According to r2SCAN + spin-orbit coupling, free holes in Ag2SiSe3 (space group #36) (remark: The undoped crystal's own electrons and holes change the coefficient by 10 μV/K or more up to 10¹⁸ per cm³ at 900 K, and the second set's often at heavier doping and lower temperature too. Those values hang on the gap, and on giving electrons and holes the same relaxation time. r2SCAN usually makes a gap too narrow. HSE06 gives these bands a gap of 1.47 eV) has a Seebeck coefficient at 600 K (doping 1e+18 per cm³) of 597 μV/K, a Seebeck coefficient at 600 K (doping 1e+19 per cm³) of 399 μV/K, a Seebeck coefficient at 600 K (doping 1e+20 per cm³) of 208 μV/K and a Seebeck coefficient at 600 K (doping 1e+21 per cm³) of 83 μV/K.
At the r2SCAN level, Li2CaHfF8 (space group #82) shows an elastic constant (C16) of 11.9 GPa.
At the r2SCAN + spin-orbit coupling level, conduction electrons in Cd3BeTe4 (space group #121) shows a Seebeck coefficient at 600 K (doping 1e+18 per cm³) of -324 μV/K, a Seebeck coefficient at 600 K (doping 1e+19 per cm³) of -147 μV/K and a Seebeck coefficient at 600 K (doping 1e+20 per cm³) of -63 μV/K.
According to HSE06, Ba3MoO6 (space group #12) has an electronic permittivity of 4.20, a refractive index of 2.05, a birefringence of 0.019, a reflectance below the gap of 0.119 and an electronic polarisability of 20.8 Å³ per formula unit.
At the r2SCAN level, SrCuTeO6 (space group #149) shows a mean phonon frequency (Sr) of 124 cm-1, a mean phonon frequency (Cu) of 295 cm-1, a mean phonon frequency (Te) of 236 cm-1 and a mean phonon frequency (O) of 439 cm-1.
At the r2SCAN+U level, MgMnO3 (space group #62) (at 300 K) shows a frequency below which heat is carried in 100 nm grains (50%) of 120 cm-1 and a frequency below which heat is carried in 100 nm grains (90%) of 377 cm-1.
At the r2SCAN level, LiSr3Be3(BO3)3F4 (space group R3m) (at 600 K) shows a lattice thermal conductivity within one 100 nm grain (a) of 1.4 W/(m K), a lattice thermal conductivity within one 100 nm grain (b) of 1.4 W/(m K) and a lattice thermal conductivity within one 100 nm grain (c) of 1.0 W/(m K).
At the r2SCAN level, langasite-type BNGS (at 300 K) shows a frequency below which heat is carried in 100 nm grains (50%) of 53 cm-1 and a frequency below which heat is carried in 100 nm grains (90%) of 212 cm-1.
At the r2SCAN+rVV10 level, BiCdO2Cl (space group #11) (at 300 K) shows a frequency below which heat is carried (50%) of 39 cm-1 and a frequency below which heat is carried (90%) of 322 cm-1.
At the r2SCAN level, Na3BiMg2O6 (space group C2/m) shows a rms displacement along one axis at 298 K (Na) of 0.094 Å, a rms displacement along one axis at 298 K (Bi) of 0.056 Å, a rms displacement along one axis at 298 K (Mg) of 0.073 Å and a rms displacement along one axis at 298 K (O) of 0.075 Å.
According to r2SCAN+rVV10, TlBa3US6 (space group #167) has a rms displacement along one axis at 298 K (Tl) of 0.151 Å, a rms displacement along one axis at 298 K (Ba) of 0.108 Å, a rms displacement along one axis at 298 K (U) of 0.083 Å and a rms displacement along one axis at 298 K (S) of 0.111 Å.
At the r2SCAN level, Sr2Cu2O5 (space group #55) shows a volume of 12.3 Å³/atom.